r²SCAN-D4//ωB97X-D3(BJ) predicts that the gas-phase oxidative addition of H₂S to PtCl₂(CO)₂ to form PtH(SH)Cl₂(CO)₂ (remark: the same calculation in ωB97M-V missed its lab check on activation energies) has an activation enthalpy ΔH‡ at 298 K for the singlet pathway from isolated reactants of 140.8 kJ mol⁻¹.